Computed values

[rev-vdW-DF2] decomposition of surface-bound (CH3)3CNH2 to surface-bound CH3C(CH2)(CH3)NH2 and H on Ru(0001) with 7.9 coadsorbed CO per nm², lateral cell area: 1.02 nm² (remark: this method missed its lab check on clean surfaces' barriers): reaction barrier measured from the adsorbed reactant = 0.66 eV, change in transition-state energy from the clean surface, with both energies relative to the gas = -0.49 eV
[r²SCAN+rVV10//rev-vdW-DF2] the reaction Rh(cod)(Cp)* → Rh(Cp)* + cod* on Rh(211) precovered with 7.3 CO per nm², 1.78 nm² cell, cod: 1,5-cyclooctadiene (remark: the same calculation in rev-vdW-DF2 missed its lab check on clean surfaces' barriers; an adsorbate's ring lies on the surface, and has nearly left its metal; the barrier may be far too high, as the path may not begin at the reactant's lowest pose; DFT didn't follow the whole path; the slab's lower magnetic state isn't used): reaction barrier measured from the adsorbed reactant = 0.94 eV
[r²SCAN+rVV10//rev-vdW-DF2] the reaction N2O* → N2* + O* on Mo(110) precovered with 10.7 O per nm², 1.12 nm² cell (remark: the same calculation in rev-vdW-DF2 missed its lab check on clean surfaces' barriers; the layer rearranges into a higher form than its reference, and a lower one may exist; an adsorbed state may be short-lived; it may split as it lands; the layer has a lower arrangement that the search missed): reaction barrier measured from the adsorbed reactant = 0.16 eV
[optB88-vdW//rev-vdW-DF2] reaction Ir(C2H4)2(Cp)* → Ir(C2H4)2* + (Cp)* on Ir(111) precovered with 3.7 NH per nm², lateral cell area: 1.61 nm² (remark: the same calculation in rev-vdW-DF2 missed its lab check on clean surfaces' barriers; the layer has a lower arrangement that the search missed; the search may have missed a lower arrangement of the layer; a lower path, on which other bonds change too, may exist; the saddle is mainly another motion than the bond's breaking): reaction barrier measured from the adsorbed reactant = 1.66 eV, transition-state energy referenced to the vapour-phase reactant = 0.56 eV
[rev-vdW-DF2] reaction Ru(C6H6)(chd)* → Ru(chd)* + C6H6* on Al-terminated RuAl(100) precovered with 16.1 H per nm², 1.61 nm² cell, chd: 1,3-cyclohexadiene (remark: this method missed its lab check on clean surfaces' barriers; DFT didn't follow the whole path): reaction barrier measured from the adsorbed reactant = 1.29 eV